Computed values

TASK gives V_O+NH near the interface of amorphous HfO2 on amorphous In2O3 (in the amorphous HfO2, 5.4 Å away from interface 1) (remark: one site in one model; a metastable level in HSE06; the passivant doesn't stay bonded at the defect; includes a wider rearrangement of the stack; the same calculation in HSE06 missed its lab check) a +4/+3 trap level above the valence band edge of amorphous In2O3 of 1.12 eV.